DFT results

Crystal, Symmetry, Case, Theory, Remark, Result
In-Ga-O in the amorphous phase (In:Ga at. ratio 3:1), -, "O atom (bonded to 3 In and 1 Ga; 3.88 Å from the defect) at interstitial H (charge -1; as H on metal; nearest metals In at 1.8 Å, In at 1.9 Å, Ga at 2.8 Å, In at 3.1 Å and In at 3.4 Å)", r²SCAN, such values missed their lab check; a learned potential made the glass; usually not the lowest form at this charge, ¹⁷O quadrupole coupling C_Q (eQV_zz/h) -2.38 MHz; EFG asymmetry parameter η 0.53
AlAs, F-43m, "magnesium on the aluminum sublattice at the Al-core 30° Shockley partial dislocation, Burgers vector 1/6⟨112⟩, line along ⟨110⟩, glide plane (111), core structure: glide set, with its core atoms paired along the line, one defect per 16.1 Å of line", HSE06 on r²SCAN geometries, "not checked against measurements; includes the potential of a charged line, which depends on the cell", core-site defect level (+1/-1) above bulk Ev 1.30 eV